Cu2NiCo in #156 | EAM (force field) | lowest optical phonon frequency at Γ (imaginary shown as negative) 43.06 1/cm
MoWS2Se2 in #156, -1.2% biaxial strain in the (0001) plane | PET-OMat-S+D3(BJ) (machine-learned potential) | energy relative to the unstrained structure 4.113 meV/atom | average in-plane stress (σ_xx + σ_yy)/2 (tensile > 0) -3.010 GPa
In2Ag in #160, at 2 GPa | GGA-PBE | electronic DOS in a window of about ±0.2 eV centered on the Fermi energy 0.386 states/eV per atom
AgSbSeTe in #156 | MACE-MPA-0 (machine-learned potential) | volume per atom 27.1 Å³/atom